Computed values

crystal	space group	theory	result
Ba2B5O9(OH)	P21/c	DFT (r2SCAN)	O 2p orbital occupancy per atom 5.0; band center ε_2p − E_VBM of occupied O states -2.84 eV
BaMn2Ga9	P6/mmm, no. 191	DFT (r2SCAN)	Ba 5p orbital occupancy per atom 5.9; band center ε_5p − E_F of occupied Ba states -13.95 eV; Mn 3d orbital occupancy per atom 5.9; band center ε_3d − E_F of occupied Mn states -2.29 eV; Ga 4s orbital occupancy per atom 1.2; band center ε_4s − E_F of occupied Ga states -5.95 eV
C4H16In2N2S7Sb2	C2/c, no. 15	r2SCAN+rVV10	N 2p orbital occupancy per atom 3.1; band center ε_2p − E_VBM of occupied N states -7.91 eV; H 1s orbital occupancy per atom 0.6; band center ε_1s − E_VBM of occupied H states -5.77 eV; In 5s orbital occupancy per atom 0.9; band center ε_5s − E_VBM of occupied In states -6.11 eV
ZrRh7	Fm-3m, no. 225	DFT (r2SCAN)	Zr 4d orbital occupancy per atom 2.9; band center ε_4d − E_F of occupied Zr states -3.44 eV; Rh 4d orbital occupancy per atom 8.2; band center ε_4d − E_F of occupied Rh states -2.94 eV
Na3PtGa3O8	R-3m, no. 166	DFT (r2SCAN)	O 2p orbital occupancy per atom 5.0; band center ε_2p − E_VBM of occupied O states -2.72 eV
Pd(SeO3)2	P21/c	DFT (r2SCAN)	Pd 4d orbital occupancy per atom 7.9; band center ε_4d − E_VBM of occupied Pd states -3.71 eV; Se 4p orbital occupancy per atom 2.1; band center ε_4p − E_VBM of occupied Se states -4.86 eV; O 2p orbital occupancy per atom 4.8; band center ε_2p − E_VBM of occupied O states -3.04 eV
CoFeF4	Pnc2, no. 30	r2SCAN+U	Co 3d orbital occupancy per atom 7.1; band center ε_3d − E_VBM of occupied Co states -3.42 eV; Fe 3d orbital occupancy per atom 6.1; band center ε_3d − E_VBM of occupied Fe states -3.31 eV; F 2p orbital occupancy per atom 5.7; band center ε_2p − E_VBM of occupied F states -5.45 eV
KCeZnSe3	Cmcm, no. 63	r2SCAN+rVV10	K 3p orbital occupancy per atom 6.0; band center ε_3p − E_VBM of occupied K states -14.51 eV; Ce 5d orbital occupancy per atom 1.8; Ce 4f orbital occupancy per atom 1.3; band center ε_4f − E_VBM of occupied Ce states -0.27 eV; Zn 3d orbital occupancy per atom 10